Simulation summary

## Al₅O₁₂Y₃ garnet, interstitial Ar atom (Arᵢ)
HSE06 results
remark: this charge state isn't settled
r_min(Ar–O), charge state q = 0: 2.34 Å

## O₃W (#14), interstitial Ar atom (Arᵢ)
r2SCAN results
r_min(Ar–O), charge state q = 0: 2.52 Å